First-principles data

Crystal, Space group, System, Method, Quadrupole splitting (QS) at the Au site [mm/s], EFG Vzz (Au) [×10²¹ V/m²], Au-site field-gradient asymmetry parameter
Au2CaF8, "Pnnm, no. 58", 197Au Mössbauer spectroscopy, r²SCAN, -2.10, -19.5, 0.29
AuLaSrTe3, "P21/m, no. 11", 197Au Mössbauer spectroscopy, r²SCAN+rVV10, 0.79, 7.43, 0.12
AuCa6Sb2, "P-62m, no. 189", 197Au Mössbauer spectroscopy, r²SCAN+rVV10, 2.69, 25.4, 0.00
AuZn4Ga, Imma, 197Au Mössbauer spectrum, r²SCAN, -2.18, -20.5, 0.03